Simulation summary

Within r2SCAN, a complex of a B substitutional and an interstitial H atom (B_Ge–H_i) in Ge (defect charge 0, lattice constants taken from experiment) (remark: such values missed their lab check; one k-point can split like atoms by about 0.3 eV) is found to have an initial-state Ge 2p binding-energy shift from the perfect crystal (mean over 3 atoms 2.4 Å from the defect's centre, the lower in value of 2 sorts there) of -0.10 eV, an initial-state Ge 2p binding-energy shift from the perfect crystal (one atom 2.4 Å from the defect's centre, the higher in value of 2 sorts there) of 0.66 eV, an initial-state Ge 2p binding-energy shift from the perfect crystal (mean over 3 atoms 3.8 Å from the defect's centre) of 0.11 eV, an initial-state Ge 2p binding-energy shift from the perfect crystal (mean over 4 atoms 3.9 Å from the defect's centre) of -0.01 eV and an initial-state Ge 2p binding-energy shift from the perfect crystal (mean over 3 atoms 4.3 Å from the defect's centre) of -0.08 eV.
Within r2SCAN, a vacant Ge site (VGe) in zincblende Si0.5Ge0.5 (ordered alloy, charge state 0) (remark: such values missed their lab check; metastable, as the same atoms form a lower defect; one k-point can split like atoms by about 0.3 eV) is found to have an initial-state Ge 2p binding-energy shift from the perfect crystal (mean over 2 atoms 3.6 Å from the defect's centre) of 0.23 eV, an initial-state Ge 2p binding-energy shift from the perfect crystal (mean over 2 atoms 3.7 Å from the defect's centre) of 0.22 eV, an initial-state Ge 2p binding-energy shift from the perfect crystal (mean over 4 atoms 3.9 Å from the defect's centre, the lower in value of 2 sorts there) of -0.14 eV and an initial-state Ge 2p binding-energy shift from the perfect crystal (mean over 4 atoms 3.9 Å from the defect's centre, the higher in value of 2 sorts there) of -0.06 eV.